At the DFT (LDA) level, Fe$_{2}$Co$_{5}$Ni intermetallic [I4/mmm] shows a N(E) within ~0.2 eV of E$_{F}$ of 1.321 states/eV per atom, a spin polarization near the Fermi level of -18.16 %, a maximum local spin moment of 2.343 μ_B, an E$_{MCA}$ (positive: easy axis, negative: easy plane) of -0.017 meV/atom, a K$_{MCA}$ (> 0 for an easy axis) of -0.266 MJ/m³ and a μ$_{orb}$ of the most magnetic element of 0.050 μ_B.

According to hybrid DFT (HSE06), PbMnWO$_{6}$ (lead manganese tungsten oxide) [P312] (parallel spins) has a theoretical E$_{g}$ of 2.03 eV.

At the DFT (r2SCAN) level, Nb$_{3}$Si$_{2}$ (niobium silicide) [P4/mbm] ((110) plane strained biaxially by -3%, remaining dimensions unchanged) shows a theoretical E$_{g}$ of 0.00 eV.

According to DFT-PBEsol, CaYAu$_{2}$Ga$_{4}$ intermetallic [Amm2] has an average volume per atom of 18.8 Å³ per atom.

According to DFT-PBEsol, Al2Li2SeS3 [Amm2] (P1 order with 50% unlike pairs) (remark: doubtful: it relaxed to a cell whose proportions differ from the given one's by over 8%) has an average volume per atom of 20.5 Å³ per atom.

At the DFT-PBEsol level, CdHfO$_{3}$ (cadmium hafnium oxide) [R3c] (ordered R3 structure with 100% unlike-atom pairs) shows a total energy with respect to the R$\bar{3}$-ordered phase of -5.676 meV/atom.

At the r2SCAN+D3(BJ) level, Sr10N4SeS3 [P1] (-3% biaxial strain in the (010) plane, other dimensions held) shows a m$_{h}$* (harmonic average over directions) of 1.847 mₑ, a strain-induced change in total energy of 19.40 meV/atom and an average in-plane stress (σ$_{xx}$ + σ$_{yy}$)/2 (tensile > 0) of -4.386 GPa.

At the optB88-vdW level, Na$_{2}$Sc$_{2}$SbCl$_{5}$ [I4/mmm] (pressure: 1 GPa) shows an average volume per atom of 24.2 Å³ per atom.